Task: estimate the PBEsol on r2SCAN+rVV10 geometries result for the short-circuited Ru(0001)/Pca2_1-Hf0.5Zr0.5O2(111)/Ru(0001) heterostructure (6 cation planes thick, ordered alloy, hcp Ru strained to fit the film, abrupt single-domain model, polarization counted from cubic fluorite, with Mo in place of all the outermost cations and 1 O added for each outermost cation at its top interface, at the top electrode) (remark: the same calculation in r2SCAN+rVV10 missed its lab check; rough, as the potential in the film isn't linear; includes any change in the interface's bonding).
Answer: electron barrier change ΔΦn upon polarization switching (away from the electrode minus toward it) 0.17 eV

Q: What does HSE06 on r2SCAN geometries give for an O atom (bonded to 3 In and 2 Zn; to 3 In and 1 Zn without the defect; 2.79 Å from the defect) at an O vacancy holding two H (charge 0; as two H on metals; the missing O was bonded to 3 In and 1 Zn; nearest metals In at 2.1 Å, In at 2.1 Å, Zn at 2.3 Å, In at 2.5 Å and Zn at 2.9 Å) in amorphous 3:1:1 indium-gallium-zinc oxide (remark: such values missed their lab check; a learned potential made the glass)?
A: The nuclear quadrupole coupling constant C_Q of ¹⁷O is -1.35 MHz.

Q: What does r²SCAN give for tetragonal ZrAl3 in I4/mmm, tetragonal (D0₂₃, shear on the (001) plane in the [010] direction, remaining stress components relaxed to zero)?
A: The length of the most stretched Zr–Al bond at 17.5% shear strain is 3.435 angstrom, the length of the most stretched Zr–Al bond at 21% shear strain is 3.551 angstrom, the length of the most stretched Zr–Al bond at 23.4% shear strain is 3.650 angstrom, the length of the most stretched Zr–Al bond at 24.5% shear strain is 3.724 angstrom and the length of the most stretched Zr–Al bond at 24.9% shear strain is 3.749 angstrom.

Task: estimate the r2SCAN-D4/SMD//B3LYP-D4 result for the Si–Si bond-breaking reaction between HF2⁻ and Si(OH)3-Si(GeH3)3, a cluster model for SiGe, in water (plus 3 explicit H2O, etchant conc. 1 M, proceeding associatively) (remark: this method missed its lab check; the vibrations don't confirm a saddle).
Answer: Gibbs free energy ΔG at 25 °C of the second transition state, in which the Si–Si bond breaks, referenced to infinitely separated reactants 29.8 kJ/mol

Q: What does DD-PBE0 on HSE06 geometries give for B on Si's site next to Y on Hf's site in HfSiO4 in I41/amd (charge -1, spin 1/2, about Cs symmetry, nucleus: Hf with 8 O at 2.10 to 2.26 Å, 4.19 Å from the atom with the most spin) (remark: the isotropic part lacks core polarization)?
A: The ¹⁷⁷Hf Fermi contact hyperfine interaction is 26.6 MHz and the dipolar ¹⁷⁷Hf hyperfine coupling constant T (A∥ = a_iso + 2T) is 4.66 MHz.

Task: estimate the one-shot HSE06 on r2SCAN+rVV10 orbitals and geometries result for a substrate-free Hf0.5Zr0.5O2 film 6 cation layers thick, cut parallel to the (-111) plane of the monoclinic P21/c crystal (Hf and Zr on alternating planes, bare faces, 1 Ba_Hf + 1 V_O in each 44 Å² cell, dopants at the film centre) (remark: not checked against measurements; the k-mesh can miss a band edge).
Answer: ionisation potential referenced to the higher of the two faces' vacuum levels 7.65 eV, lower of the two faces' vacuum levels minus the valence band edge energy 7.39 eV, higher-vacuum-level-side electron affinity 2.74 eV, electron affinity Eea of the termination with the lower vacuum energy 2.49 eV and calculated band gap (counting any surface states) 4.9 eV

Q: What does r²SCAN give for tetragonal TiAl in P4/mmm, tetragonal (CuAu-type (L1₀), relaxed shear in the (111)[11-2] slip system) (remark: run without spin, though a magnetic state lies lower at the highest stress)?
A: The volumetric strain at a shear strain of 1.4% is 0.0 %, the volumetric strain at a shear strain of 3.5% is 0.0 %, the volumetric strain at a shear strain of 7% is -0.1 % and the volumetric strain at a shear strain of 10.5% is -0.1 %.

Q: What does r2SCAN-D4/SMD//B3LYP-D4 give for the aqueous cleavage of the Si-Ge bond of SiF3-Ge(SiH3)3 (a cluster model of SiGe) by F⁻ (3 further explicit waters, etchant at 1 mol/L, associative path) (remark: this method missed its lab check)?
A: The ΔG(TS5) vs. separated reactants (H transfer, 25 °C) is -33.9 kJ/mol and the G_rel of the product complex (25 °C, reference: infinitely separated reactants) is -106.5 kJ/mol.

Task: estimate the r2SCAN+rVV10//rev-vdW-DF2 result for NO(ads) on CH2CHCHCH2-precovered Mo(110) with a CH2CHCHCH2 areal density of 1.8 × 10^14 cm⁻² (simulation cell of 1.12 nm² in the surface plane) (remark: the same calculation in rev-vdW-DF2 missed its lab check on clean surfaces; the layer rearranges into a lower form than its reference).
Answer: binding energy to the surface (negative if bound) -4.09 eV and change in adsorption energy relative to the clean surface (positive = weaker binding) -0.13 eV

Task: estimate the BEEF-vdW on rev-vdW-DF2 geometries result for an ordered monolayer of the alcohol C8H18O (R-OH → RO* + ½ H2, R = octyl) on clean Al(111) single-crystal surface (4.84 molecules/nm², 1 per cell) (remark: not checked against measurements; a thicker slab binds a little more weakly).
Answer: reaction energy per molecule relative to the uncoated surface and gas-phase molecules (negative = favorable) -1.31 eV

Task: estimate the r2SCAN+rVV10//rev-vdW-DF2 result for CH3OH adsorbed on Ir(111) precovered with 2.5 Me-amd per nm² (1.61 nm² cell, Me-amd: N,N'-dimethylacetamidinate) (remark: the same calculation in rev-vdW-DF2 missed its lab check on clean surfaces).
Answer: binding energy to the surface (negative if bound) -0.75 eV

Task: estimate the HSE06 on r2SCAN geometries result for an O atom (bonded to 4 In; 3.28 Å from the defect) at an O vacancy with one H 4.3 Å away (charge -1; as H on metal; the missing O was bonded to 2 In and 1 Ga; the metals nearest to the vacant site are In at 1.8 Å, In at 2.0 Å, In at 2.2 Å, In at 2.3 Å and In at 3.8 Å) in non-crystalline In-Ga oxide of metal composition In:Ga = 2:1 (remark: such values missed their lab check; a learned potential made the glass; it may ionize in a larger cell; metals trap two of the electrons, and in HSE06 such forms are almost never as stable as charge +1; the sign means little, as η is near 1).
Answer: nuclear quadrupole coupling constant C_Q of ¹⁷O 2.89 MHz

Task: estimate the r2SCAN + T-matrix and Boltzmann transport result for a N-for-Sb substitution in zincblende AlSb (1 × 10²⁰ cm⁻³ defects in the -1 charge state, 1 unpaired electron each, excluding scattering by free carriers) (remark: this method missed its lab check on dopants that give free carriers; the defect's scattering is probably a little low; leaves out scattering by the defect's spin or reorientation).
Answer: suppression of the phonon thermal conductivity at 300 K 63 % and defect-induced thermal resistivity at 300 K 27 m K/kW

Q: What does r2SCAN ΔSCF on r2SCAN+rVV10 geometries give for an F atom (bonded to Hf of the surface) of reacted MoF6 (split into F4Mo (on Hf and O) and 2 × F (on Hf)) on clean (001) face of HfO2 in the monoclinic phase (areal coverage of 0.95 per square nanometer) (remark: not checked against measurements; the surface is metastable, as it has a lower form; other products may be lower)?
A: The F 1s core-level shift (CLS) from the line of F bound to Mo in gas-phase MoF6 is -3.42 eV, the F 1s BE shift, initial-state part (reference: F bonded to Mo in gas-phase MoF6) is -2.58 eV and the F 1s BE shift due to final-state effects, referenced to F bound to Mo in MoF6 vapor is -0.84 eV.

Task: estimate the r²SCAN result for F at an interstitial site adjacent to a N-for-O substitution in low quartz (SiO2) (total spin moment of 1 μB in the -1 charge state and 0 μB in the -2 charge state) (remark: it has rearranged away from the named sites; the pair isn't bound at some charges; one vibration describes it poorly; such barriers missed their lab check, and real ones can be far lower).
Answer: classical activation energy for electron capture at charge -1, from the CC diagram 0.04 eV and Marcus-theory energy barrier to electron capture, initial charge -1 0.06 eV

Task: estimate the r2SCAN+rVV10 result for the reaction Si-C + H2S → Si-SH + H-C of one molecule with one Si-C bond in organosilicate glass (SiCOH) with CH2 as a quarter of its bridges (modelled as Si32C16O48H32) (at one 1.9 Å bond picked for a low product, with the attacked Si bonded to 1 O and 3 C, and the leaving C to 2 H and 2 Si at angles of 108°, 109° and 117° to the bond) (remark: this method missed its lab check on reaction energies; the glass is a bond-switching model).
Answer: ΔEr with respect to the isolated gas molecule and the empty glass host (exothermic if < 0) -0.64 eV

Task: estimate the DD-r2SCAN result for Al on Ga's site next to a vacancy of N in wurtzite GaN in P63mc (net spin 0 μB at charge +3 and 1 μB at charge +2) (remark: one charge is never the lowest (negative U); the pair isn't bound at some charges; such values missed their lab check).
Answer: free-to-bound emission linewidth at 0 K (electron capture in charge state +3) 0.42 eV

Q: What does HISS give for a N monovacancy adjacent to a Zn-for-Al substitution in wurtzite AlN in P6_3mc, hexagonal (total spin moment of 0 μB in the 0 charge state and 1 μB in the -1 charge state) (remark: such barriers missed their lab check, and real ones can be far lower)?
A: The Marcus-theory energy barrier to electron capture, initial charge 0 is 0.01 eV.

Task: estimate the HSE result for a Ti-for-Zn substitution in zincblende ZnS (remark: this method missed its lab check on levels).
Answer: zero-phonon line for hole capture in charge state 0 1.88 eV, lattice reorganization energy λ (h⁺ capture, initial q = 0) 0.36 eV, average phonon energy for hole capture in charge state 0 37 meV, S (Huang–Rhys, lower bound) for h⁺ capture at q = 0 9.7, classical energy barrier for hole capture by multiphonon emission at charge 0 1.62 eV and PL peak position for radiative hole capture by the 0 charge state 1.52 eV

Task: estimate the r2SCAN+rVV10 result for lone rhenium atom on a free-standing one-layer InSe membrane with one missing Se atom in the top face (remark: not checked against measurements; assumes that the spin changes freely; leaving the opening costs more).
Answer: energy barrier for passing through the monolayer from its lowest-energy site 3.49 eV

Q: What does HSE give for Ge on La's site next to N on O's site in hexagonal La2O3 in P-3m1 (charge +3, spin 1/2, on the O site with 4 La at a mean 2.39 Å, about C1 symmetry, nucleus: La with 7 O at 2.32 to 2.85 Å and 1 N at 2.86 Å, 2.86 Å from the atom with the most spin)?
A: The ∫(ρ↑ − ρ↓) dV over the atom's Voronoi cell is 0.004 electrons and the atomic f spin population ρf (PAW sphere) is 0.001 electrons.

Task: estimate the HSE06-D3(BJ) on r2SCAN+rVV10 geometries result for one O2 molecule on free-standing monolayer h-BN with a four-atom hole (one N and its three neighbours) whose 6 rim atoms each carry one H (in its physisorption well).
Answer: total spin magnetic moment 2 μB and calculated Eg at Γ (74-atom periodic sheet) 2.55 eV

Task: estimate the DD-PBE0 on HSE06 geometries result for a S-for-As substitution adjacent to an O-for-As substitution in zincblende GaAs (charge +1, spin 1/2, about Cs symmetry, nucleus: As with 4 Ga at 2.43 to 2.46 Å, 6.19 Å from the atom with the most spin) (remark: this charge is never the stable one; the isotropic part lacks core polarization).
Answer: Fermi contact hyperfine constant of ⁷⁵As 15.0 MHz and axial component T of the As-75 hyperfine tensor (A∥ = a_iso + 2T) 4.65 MHz

Q: What does GGA-PBEsol give for a perfect crystal of hcp Ru (pulled normal to (10-13) at 0 K with the lateral lattice held and no shear, in its smallest cell, which allows no slip) (remark: not checked against measurements)?
A: The ideal strength in tension, taken as the highest normal stress is 42.8 GPa.

Q: What does HSE give for a vacant indium site near the boundary between the Al2O3 overlayer and arsenic-terminated In0.5Ga0.5As(001) (5.4 Å toward the In0.5Ga0.5As interior from interface 2, at the lower, As-terminated (001) face of In0.5Ga0.5As against Al2O3, 4 As neighbour shell) (remark: one site in one model; this method missed its lab check)?
A: The isotropic As-75 hyperfine coupling constant of the atom with the largest spin density, charge state -2 is 186.0 MHz.

Task: estimate the CCSD(T) with measured sublimation enthalpies and rev-vdW-DF2's formation energy of the solid result for the reaction 1/2 [ScI3]2(g) + 4 SiCl4(g) + 7/2 H2(g) → ScSi(s) + 3 SiCl3I(g) + 7 HCl(g).
Answer: ΔHr at 298 K 6.77 eV

Q: What does r²SCAN give for C_O near the a-Al2O3/a-In3GaZn2O8 interface (0.3 Å from interface 1 on the amorphous Al2O3 side) (remark: one site in one model; a metastable level in HSE06; the same calculation in HSE06 missed its lab check)?
A: The E(-1/-2) − EV, with EV of amorphous In3GaZn2O8 is 0.99 eV.

Q: What does TASK on r2SCAN+rVV10 geometries give for 2H-MoTe2 (P63/mmc) substitutionally doped with arsenic to 4.1×10²⁰ cm⁻³ (1.56% of the tellurium sites) (periodically doped bulk layered solid, neutral dopants, cell held at the pristine r2SCAN+rVV10 size and shape, no spin-orbit interaction) (remark: not checked against measurements)?
A: The shift due to doping of the lowest-energy minority-spin level arising from the splitting of the valence band maximum (VBM) is -0.344 eV, the minority-spin spectral weight carried by the lowest level arising from the splitting of the valence band maximum (VBM) is 13 %, the shift due to doping of the second-lowest minority-spin level arising from the splitting of the valence band maximum (VBM) is 0.108 eV and the minority-spin spectral weight of the second-lowest level of the split valence band edge is 85 %.

Task: estimate the transition-state theory on PBEsol with r2SCAN+rVV10's prefactor result for an individual Pt adatom at the Mg(0001) B-step with triangular microfacets (remark: the same calculation in r2SCAN+rVV10 missed its lab check on barriers; the adatom is metastable, as it's lower once it enters or rearranges the surface).
Answer: Γ_edge per path for hops along the step foot at 25 °C 4300 s⁻¹, Γ_edge per path for hops along the step foot at 100 °C 240000 s⁻¹, Γ_edge per path for hops along the step foot at 250 °C 2.3e+07 s⁻¹ and Γ_edge per path for hops along the step foot at 400 °C 2.8e+08 s⁻¹

Q: What does r2SCAN-D4/SMD//B3LYP-D4 with no outer waters give for the aqueous conversion of [Cr(C2H8N2)(OH)(H2O)3]²⁺ (octahedral, quartet, ligand bound by 2 amine N) to [Cr(C2H9N2)(OH)2(H2O)3]²⁺ (octahedral, quartet, ligand bound by 1 amine N, protonated at amine N) (balanced by liquid water; ligand, in any protonation state: ethylenediamine) (remark: not checked against measurements)?
A: The standard free energy change ΔG° at 25 °C is 21.5 kJ/mol.

Task: estimate the binary-encounter-Bethe (BEB) theory on G0W0 levels//ωB97X-D3(BJ) result for gaseous Zn(Me-amd) (name: (N,N'-dimethylacetamidinato)zinc) (remark: not checked against measurements).
Answer: total electron-impact ionization cross section at 50 eV 17.4 Å², total electron-impact ionization cross section at 70 eV 18.5 Å², total electron-impact ionization cross section at 100 eV 18.3 Å², total electron-impact ionization cross section at 200 eV 15.2 Å², total electron-impact ionization cross section at 500 eV 9.42 Å² and total electron-impact ionization cross section at 1000 eV 5.89 Å²

Q: What does r2SCAN with half a core hole give for a hydroxyl's O at interstitial H (charge +1) in non-crystalline In-Ga oxide of metal composition In:Ga = 1:1 (remark: such values missed their lab check; a learned potential made the glass; some sites include a lasting rearrangement of the glass)?
A: The mean of 32 site-resolved O K-edge NEXAFS onsets (threshold of 0.25 Mb, spectra broadened by 1 eV and calibrated to the experimental peak of ZnO) is 533.46 eV, the lower end of the range of oxygen K-edge onsets across 32 sites (defined at 0.25 Mb, 1 eV spectral broadening, energy axis calibrated with the measured ZnO peak) is 532.59 eV, the maximum O K-edge absorption onset over 32 sites (cross-section threshold 0.25 Mb, 1 eV broadening, calibrated to the measured ZnO peak) is 534.60 eV, the site-to-site variation in the oxygen K-edge onset (1σ, 32 sites) is 0.51 eV, the mean O K-edge absorption onset over the 5 sites bonded to 2 In (cross-section threshold 0.25 Mb, 1 eV broadening, calibrated to the measured ZnO peak) is 533.07 eV and the ⟨E_onset⟩ of O K-edge XAS over the 9 sites bound to 2 In and 1 Ga (σ = 0.25 Mb, 1 eV smearing, energy scale set by the measured ZnO peak) is 533.73 eV.